Computed values

PBE+D3(BJ) gives GeSiAs2O (Cc) a reciprocal of the direction-averaged inverse hole effective mass of 0.519 m0.